Computed values

With r2SCAN meta-GGA, we obtain for Sr<sub>4</sub>Zr<sub>3</sub>(CN<sub>2</sub>)<sub>10</sub> in Pc a total magnetic moment per atom of 0.0 μ_B/atom.
Calculations on ThBi in Pm-3m with anisotropic Eliashberg theory in PBEsol yield an anisotropic Eliashberg T<sub>c</sub> of 4.0 K.